Crystal; Symmetry; System; Method; Remark; Result
nickel monosilicide (NiSi); Pnma, No. 62; (102) slab, outer planes as cut: Si/Si/Ni/Si at depths of 0.0/0.1/0.3/0.4 Å, axes: 5.2 × 3.4 × 5.6 Å; r2SCAN+rVV10//rev-vdW-DF2; not checked against measurements; surface energy γ (at mid-range chemical potentials) 2.7 J m-2
fourth intermediate in the aqueous cleavage of the Ge-O bond of GeF3-OSiH3 (a cluster model of SiGe's oxide) by HF; -; "3 further explicit waters, etchant at 1 mol/L, associative path; at this point: adduct"; B3LYP-D4/C-PCM; -; Ge–O distance to the leaving group 2.064 Å
Si2H6(a) + Cl(a) → SiH3SiH2(a) + HCl(a) on C54 TiSi2(111) (Si-terminated); -; -; RPBE//rev-vdW-DF2; only an estimate, as no saddle converged; activation barrier from reactants adsorbed at infinite separation 1.15 eV
a-HfO2 (6.7 OH/nm²); -; full inhibitor layer of hexanethiol (bound by HexSH + OH* → C6H13S* + H2O), in-plane cell area 1.19 nm², areal density of 4.2 molecules/nm²; r2SCAN+rVV10; "one patch of a glass that a learned potential made; the full layer is unfavourable at 200 °C and 100 Pa"; "largest gap diameter with the least tightly bound molecule missing 2.8 Å; projected vdW area of the molecules per unit surface area, overlaps counted once 0.92; diameter of the largest pinhole in the layer 1.9 Å; average adsorbate height above the surface (to the top atom of each molecule) 7.3 Å"
unsupported ultrathin film of alpha-phase Ga2O3 (corundum, R-3c) consisting of 7 cation layers parallel to (11-20); -; Miller indices referred to a 5.0 × 5.0 × 13.4 Å cell, clean surface; r2SCAN+rVV10; "the same calculation in HSE06 missed its lab check; the k-mesh can miss a band edge"; depth of the bulk valence band maximum below the average of the two surface vacuum levels 8.34 eV
Ti-doped m-HfO2 (P21/c), 6.25 cat% Ti; -; epitaxially strained to the (111) plane of the polar phase at +1% biaxial strain, in its own lowest-energy orientation, single Hf30Ti2O64 SQS; HSE06 on r2SCAN+rVV10 geometries; "not checked against measurements; the monoclinic phase is strongly distorted"; energy referenced to the polar Pca21 film 0.6 meV per formula unit
non-crystalline InGaZnO4; -; "O atom (bonded to 1 In and 2 Ga; 3.80 Å from the defect) at interstitial H (charge +1; as a hydroxyl; nearest metals In at 2.4 Å, Zn at 2.5 Å, Zn at 2.6 Å, In at 2.6 Å and Ga at 2.7 Å)"; r2SCAN meta-GGA; "such values missed their lab check; a learned potential made the glass; the sign means little, as η is near 1"; "¹⁷O quadrupole coupling constant (C_Q) -2.92 MHz; ηQ 0.94"
clean TiN(100); -; "reaction Ru(EtCp)2 → C14H17Ru* + H* (by C-H scission, on the surface's metal atoms; Ru(EtCp)2 = bis(ethylcyclopentadienyl)ruthenium) at a full inhibitor layer of N,N-dimethylaniline (bound by PhNMe2 → C8H10N* + ½ H2; 2.2 per nm²), A = 1.78 nm², P = 10 Pa"; transition-state theory on optB88-vdW//r2SCAN+rVV10; "not checked against measurements; a higher saddle may lie on the way; its electronic state is in doubt; with estimated vibrations"; "Arrhenius activation energy for reaction from the adsorbed state (250 °C) 3.04 eV; log10 of the rate constant from the adsorbed state in s⁻¹ at 250 °C -15.8"